Computed values

Calculations on VF3 [Pm-3m] with PBEsol+DMFT yield a largest lasting moment of a d shell in the paramagnet of 1.959 μB and a largest instantaneous moment of a d shell of 2.078 μB.

With PET-OMAD-S+D3(BJ) (machine-learned potential), we obtain for In7P2As3Sb2 [R3m] a shear modulus (Hill average) of 22.51 GPa, a Young's modulus (Hill average) of 59.51 GPa, an elastic constant C11 of 89.68 GPa, an elastic constant C12 of 39.23 GPa, an elastic constant C13 of 35.47 GPa and an elastic constant C33 of 102.6 GPa.